Simulation summary

With DFT (r2SCAN), we obtain for Ir₃Si₅Zr₂ (Ibam, no. 72) a theoretical density of 9.52 g/cm³, a ΔE vs. competing phases of 4 meV per atom, a cohesive energy (E_coh) of 6.51 eV per atom and a DOS at EF of 0.23 per eV per atom. Calculations on GeO₄Ti (Cmmm, no. 65) with DFT (r2SCAN) yield a theoretical density of 5.15 g/cm³, a ΔE vs. competing phases of 14 meV per atom and a cohesive energy (E_coh) of 5.85 eV per atom. With DFT (r2SCAN), we obtain for Au₅Pd₇ (P4̄m2, no. 115) a theoretical density of 15.00 g/cm³, a ΔE vs. competing phases of 6 meV per atom, a cohesive energy (E_coh) of 3.90 eV per atom and a DOS at EF of 0.77 per eV per atom. With DFT (r2SCAN), we obtain for Cd₂Ga₂Se₅ (P2₁, no. 4) a theoretical density of 5.31 g/cm³, a ΔE vs. competing phases of 8 meV per atom and a cohesive energy (E_coh) of 3.02 eV per atom. Calculations on TiMoN2 (P-6m2) with DFT (r2SCAN) yield a theoretical density of 7.26 g/cm³, a ΔE vs. competing phases of 77 meV per atom, a cohesive energy (E_coh) of 6.14 eV per atom and a DOS at EF of 0.26 per eV per atom. With DFT (r2SCAN), we obtain for Sr3Ga2O6 (P1) a theoretical density of 4.64 g/cm³, a ΔE vs. competing phases of 35 meV per atom and a cohesive energy (E_coh) of 5.16 eV per atom. When Be2Mn (P63/mmc) is measured, the density is 4.494 g/cm³ (X-ray density). Calculations on Be₂Mn (P6₃/mmc, no. 194) with DFT (r2SCAN) yield a theoretical density of 4.32 g/cm³, a ΔE vs. competing phases of -116 meV per atom, a cohesive energy (E_coh) of 3.85 eV per atom and a DOS at EF of 0.19 per eV per atom. With r²SCAN+rVV10, we obtain for AsBaLi₂ (Pmmn, no. 59) a theoretical density of 3.90 g/cm³, a ΔE vs. competing phases of 92 meV per atom and a cohesive energy (E_coh) of 2.93 eV per atom. Calculations on Cu₂Sn₂Sr (C2/m, no. 12) with r²SCAN+rVV10 yield a theoretical density of 6.83 g/cm³, a ΔE vs. competing phases of 0 meV per atom, a cohesive energy (E_coh) of 3.82 eV per atom and a DOS at EF of 0.37 per eV per atom. As measured, SrAl2Si2O8 (C2/c) has a density of 3.08 g/cm³ (monocelsian). With DFT (r2SCAN), we obtain for strontium aluminosilicate (C2/c, no. 15) a theoretical density of 3.07 g/cm³, a ΔE vs. competing phases of 8 meV per atom and a cohesive energy (E_coh) of 6.42 eV per atom. Calculations on Ti3MoAl2 (P-3m1) with DFT (r2SCAN) yield a theoretical density of 5.10 g/cm³, a ΔE vs. competing phases of -30 meV per atom, a cohesive energy (E_coh) of 4.90 eV per atom and a DOS at EF of 0.34 per eV per atom. With DFT (r2SCAN), we obtain for Mg2Ge3O8 (P4332) a theoretical density of 4.66 g/cm³, a ΔE vs. competing phases of 42 meV per atom and a cohesive energy (E_coh) of 5.06 eV per atom. With DFT (r2SCAN), we obtain for MoNi4 (I4/m) a theoretical density of 9.72 g/cm³, a ΔE vs. competing phases of 6 meV per atom, a cohesive energy (E_coh) of 4.87 eV per atom and a DOS at EF of 1.06 per eV per atom. With DFT (r2SCAN), we obtain for ordered Rb₀.₅Li₀.₅Cl (Cmcm, no. 63) a theoretical density of 2.53 g/cm³, a ΔE vs. competing phases of -4 meV per atom and a cohesive energy (E_coh) of 3.39 eV per atom. Calculations on ZrW7S16 (R3m) with HSE06+D3 yield a theoretical density of 7.69 g/cm³ and a ΔE vs. competing phases of 88 meV per atom. Calculations on S₂SeZn₃ (Cc, no. 9) with r²SCAN+rVV10 yield a theoretical density of 4.62 g/cm³, a ΔE vs. competing phases of 6 meV per atom and a cohesive energy (E_coh) of 3.24 eV per atom. Calculations on W2Ga (P-3m1) with DFT (r2SCAN) yield a theoretical density of 15.64 g/cm³, a ΔE vs. competing phases of 233 meV per atom, a cohesive energy (E_coh) of 6.07 eV per atom and a DOS at EF of 0.57 per eV per atom. With DFT (r2SCAN), we obtain for AlCu₂Se₃ (Cc, no. 9) a theoretical density of 5.10 g/cm³, a ΔE vs. competing phases of -3 meV per atom, a cohesive energy (E_coh) of 3.73 eV per atom and a DOS at EF of 0.52 per eV per atom. Measurements on TiSe2 (P-3m1) find a density of 5.26 g/cm³ (hexagonal). With vdW-DF-cx, we obtain for 1T-titanium(IV) selenide a theoretical density of 5.45 g/cm³, a ΔE vs. competing phases of -29 meV per atom and a DOS at EF of 0.33 per eV per atom. With DFT (r2SCAN), we obtain for As₃Ni₅Sr (Cmcm, no. 63) a theoretical density of 7.50 g/cm³, a ΔE vs. competing phases of -61 meV per atom, a cohesive energy (E_coh) of 4.29 eV per atom and a DOS at EF of 0.51 per eV per atom. With r²SCAN+rVV10, we obtain for Cu2HgSiTe3S (Cm) a theoretical density of 6.33 g/cm³, a ΔE vs. competing phases of 46 meV per atom and a cohesive energy (E_coh) of 3.23 eV per atom. Calculations on Ta4Fe4Si7 (I4/mmm) with r²SCAN+rVV10 yield a theoretical density of 9.75 g/cm³, a ΔE vs. competing phases of -13 meV per atom, a cohesive energy (E_coh) of 6.28 eV per atom and a DOS at EF of 0.45 per eV per atom. With DFT (r2SCAN), we obtain for ordered ScIn₀.₇₅Al₀.₂₅ (P4/mmm, no. 123) a theoretical density of 5.32 g/cm³, a ΔE vs. competing phases of 6 meV per atom, a cohesive energy (E_coh) of 3.89 eV per atom and a DOS at EF of 0.54 per eV per atom. Calculations on B₄Fe₉Ir₃ (Pm, no. 6) with DFT (r2SCAN) yield a theoretical density of 11.00 g/cm³, a ΔE vs. competing phases of 42 meV per atom, a cohesive energy (E_coh) of 5.70 eV per atom and a DOS at EF of 0.50 per eV per atom. When GdC2 (I4/mmm) is measured, the density is 6.9 g/cm³. With DFT (r2SCAN), we obtain for gadolinium dicarbide (I4/mmm, no. 139) a theoretical density of 6.93 g/cm³, a ΔE vs. competing phases of 32 meV per atom, a cohesive energy (E_coh) of 6.72 eV per atom and a DOS at EF of 0.26 per eV per atom. Calculations on Sr3Al2O6 (I4/mmm) with DFT (r2SCAN) yield a theoretical density of 4.84 g/cm³, a ΔE vs. competing phases of 44 meV per atom and a cohesive energy (E_coh) of 5.86 eV per atom. Experiment gives Sb2Te3 (R-3m) a cohesive energy of 2.53 eV per atom (heats of formation). Experiment gives Sb2Te3 (tetradymite, R-3m) a density of 6.44 g/cm³. With DFT (r2SCAN), we obtain for rhombohedral diantimony tritelluride (spin-unpolarized) a theoretical density of 6.08 g/cm³ and a cohesive energy (E_coh) of 2.51 eV per atom. With r²SCAN+rVV10, we obtain for ordered Tl₂Te₀.₅Se₂.₅ (P1̄, no. 2) a theoretical density of 7.49 g/cm³, a ΔE vs. competing phases of 55 meV per atom and a cohesive energy (E_coh) of 2.78 eV per atom. Measurements on PbO2 (P42/mnm) find a density of 9.63 g/cm³ (plattnerite, calculated from unit cell) and a cohesive energy of 970.7 kJ/mol, or 3.354 eV per atom (298.15 K, atomisation enthalpy at 298 K). Calculations on β-plumbic oxide with DFT (r2SCAN) yield a theoretical density of 9.39 g/cm³, a ΔE vs. competing phases of -45 meV per atom, a cohesive energy (E_coh) of 3.80 eV per atom and a DOS at EF of 0.04 per eV per atom. With r²SCAN+rVV10, we obtain for C₂Hf₂Ti (Fddd, no. 70) a theoretical density of 10.23 g/cm³, a ΔE vs. competing phases of 27 meV per atom, a cohesive energy (E_coh) of 7.66 eV per atom and a DOS at EF of 0.41 per eV per atom. With r²SCAN+rVV10, we obtain for Cd₂CuGaTe₄ (I4̄2m, no. 121) a theoretical density of 5.90 g/cm³, a ΔE vs. competing phases of 24 meV per atom and a cohesive energy (E_coh) of 2.87 eV per atom. Calculations on Cu2MgSnTe4 (I-42m) with r²SCAN+rVV10 yield a theoretical density of 5.48 g/cm³, a ΔE vs. competing phases of 28 meV per atom and a cohesive energy (E_coh) of 3.28 eV per atom.